{"formula": "In2Si2O7", "sg": "C2/m, No. 12", "xc": "PBE", "remark": "doubtful: it includes the strain energy of another functional's geometry", "heat of formation [eV atom⁻¹]": -2.20}
{"formula": "Ta3SbO10", "sg": "Pm, No. 6", "xc": "PBE", "heat of formation [eV atom⁻¹]": -2.44}